AM05 gives the (110) AlAuTi surface (I4mm) (4.1 Å film) a work function of 4.09 eV.